1. β-silicon nitride, lead-for-silicon substitution, charge 0, atom: N with 2 Si at 1.69 Å and 1 Pb at 2.04 Å, 2.0 Å from the defect: r²SCAN Bader charge of N (ground state) -1.98 e, change in the Bader charge of N (from the perfect crystal) 0.33 e
2. α-cristobalite SiO2(101) surface with 4.9 single silanol groups per nm², N atom (in C6H19BHfN3O2; bonded to 2 C and Hf; one of 3 alike) of the adsorbed product of the step B-O-H* + Hf(NMe2)4 → B-O-Hf(NMe2)3* + HNMe2 (earlier: BCl3 binds at O-H and loses Cl as HCl, then H2O replaces the grafted group's Cl with OH, releasing HCl (twice)), coverage 0.61 × 10¹⁴ cm⁻²: r2SCAN on r2SCAN+rVV10 geometries (remark: the product may have lower forms) Bader charge of N (ground state) -1.29 e, Bader charge of N (with the core hole, counting its charge) -1.20 e, adsorbate's gain of Bader electrons with the core hole (which overstates the charge transfer) 0.09, range of the initial-state N 1s shifts over the like atoms (highest less lowest) 0.19 eV
3. wurtzite AlN in P63mc, Ti on Al's site, charge +1, atom: N with 3 Al at 1.91 to 1.93 Å and 1 Ti at 1.92 Å, 1.9 Å from the defect: r²SCAN Bader charge of N (ground state) -2.12 e, change in the Bader charge of N (from the perfect crystal) 0.28 e